Simulation summary

ZrCs₂IBr₅ in No. 107 by r2SCAN+rVV10 -> bulk modulus 15 GPa
AlGaNa₂Se₄ in No. 82 by HSE06 -> theoretical least direct gap 3.23 eV, theoretical band gap with spin-orbit coupling 3.18 eV
BeBaPH in No. 156 by r²SCAN -> volume 17.4 Å³/atom
PtCuS₄ in No. 15 by r2SCAN+rVV10 -> net moment 0.00 μB/atom
CaFeOSe in Pnma by r²SCAN -> elastic constant (C44) 43.1 GPa, elastic constant (C55) 23.9 GPa, elastic constant (C66) 25.3 GPa
C₁₀H₈Br₂Fe in No. 4 by r2SCAN+rVV10 -> electrons per atom (filled shells, Fe 3d) 6.7, band centre from the valence band top (filled shells, Fe 3d) -0.64 eV, electrons per atom (filled shells, C 2p) 3.1, electrons per atom (filled shells, H 1s) 0.7, band centre from the valence band top (filled shells, H 1s) -7.02 eV, electrons per atom (filled shells, Br 4p) 5.1
CuPdMn₂N in No. 123 by r²SCAN -> electrons per atom (filled shells, Mn 3d) 5.5, band centre from the Fermi level (filled shells, Mn 3d) -3.32 eV, electrons per atom (filled shells, Pd 4d) 9.5, band centre from the Fermi level (filled shells, Pd 4d) -3.21 eV, electrons per atom (filled shells, Cu 3d) 9.6, band centre from the Fermi level (filled shells, Cu 3d) -3.44 eV
GaFe₅Ta₂B₂ in No. 127 by r²SCAN -> nearest neighbours (Fe–B) 2.09 Å, nearest neighbours (Ta–B) 2.46 Å, nearest neighbours (Fe–Ga) 2.48 Å
GaZr₄PN₂ in No. 187 by r²SCAN -> nearest neighbours (Zr–N) 2.28 Å, nearest neighbours (Zr–P) 2.63 Å, nearest neighbours (Zr–Ga) 2.93 Å
TaHfMnO₆ in No. 102 by r2SCAN+U -> sizes of spin moments (with spin-orbit coupling, Mn) 3.41 μB
NbCs₃Se₄ in No. 62 by r2SCAN+rVV10 -> mean electron mass 2.30 m_e
Na₂Cd(SO₄)₂·4H₂O in No. 14 by r²SCAN -> r2SCAN gap without the coupling 5.10 eV